DFT results

Ba4Sr8Mg3In (space group #107) was studied in r2SCAN+SOC (remark: doubtful: it includes the strain energy of another functional's geometry), where its BaSr2Mg–BaSr2In mixing energy (P4mm endmembers as reference) equals -4.834 meV/atom.